DFT results

Formula & Symmetry & Functional & zz component of the Au electric-field-gradient tensor in its principal axis system [×10²¹ V/m²] & (V_xx − V_yy)/V_zz at the Au site & Modulus of the gold nuclear quadrupole coupling e²Qq/h [MHz] & Highest nuclear quadrupole resonance frequency of gold [MHz] \\
\hline
CeAu3Al7 & R-3c & r2SCAN meta-GGA & -7.10 & 0.68 & 93.9 & 50.4 \\